We ran r²SCAN + harmonic transition-state theory on O vacancy near the amorphous Al2O3/amorphous SiO2 interface (5.2 Å into the amorphous Al2O3 from interface 1, total charge +1, reaction: H in the O vacancy → the vacancy + H on a nearby anion) (remark: one path at one site in one model; only H's modes are counted, with one too many at the saddle; no tunnelling; not checked against measurements) and found that its forward-rate isotope ratio, H over D, at T = 125 °C is 0.5 and its forward-rate isotope ratio, H over D, at T = 400 °C is 0.7.
We ran r²SCAN + harmonic transition-state theory on O vacancy near the amorphous HfO2/amorphous InGaZn4O7 interface (2.7 Å into the amorphous InGaZn4O7 from interface 1, total charge +2, reaction: H in the O vacancy + H on a nearby anion → the vacancy + H2) (remark: one path at one site in one model; only H's modes are counted; no tunnelling; not checked against measurements) and found that its forward-rate isotope ratio, H over D, at T = 125 °C is 3.8, its forward-rate isotope ratio, H over D, at T = 400 °C is 2.4, its KIE (kH/kD) of the reverse reaction at 125 °C is 2.5 and its KIE (kH/kD) of the reverse reaction at 400 °C is 2.1.
When O vacancy near the amorphous Al2O3/amorphous In3GaZn2O8 interface (5.1 Å into the amorphous Al2O3 from interface 2, total charge +2, reaction: H in the O vacancy + H on a nearby anion → the vacancy + H2) is calculated with r²SCAN + harmonic transition-state theory (remark: one path at one site in one model; the H2 is bound to the site; an end point may not be fully relaxed; only H's modes are counted; no tunnelling; not checked against measurements), the forward-rate isotope ratio, H over D, at T = 125 °C is 3.0 and the forward-rate isotope ratio, H over D, at T = 400 °C is 2.1.
When a Ge dangling bond (backed by three Ge) near the interface of SiO2 on Ge(001) (0.7 Å into the Ge from interface 1, total charge +1, reaction: Ge-H + H on an anion → bare Ge + H2) is calculated with r²SCAN + harmonic transition-state theory (remark: one path at one site in one model; the reactants have a lower arrangement; only H's modes are counted; no tunnelling; not checked against measurements), the forward-rate isotope ratio, H over D, at T = 125 °C is 3.9 and the forward-rate isotope ratio, H over D, at T = 400 °C is 2.4.